DFT-PBEsol predicts that hexagonal La2O3 (space group P-3m1) (+2.4% biaxial strain in the (0001) plane) has a unit-cell edge length a of 3.998 Å, a lattice constant c of 5.846 Å, a mass density of 6.684 g/cm3, a mean nearest-neighbour distance of 2.446 Å, a min. O–1NN distance of 2.379 Å and a longest O–neighbour distance in the first coordination sphere of 2.713 Å. As measured, unstrained La2O3 (hexagonal, P-3m1) has a = 3.94, c = 6.13 Å and a density of 6.51 g/cm³ (X-ray).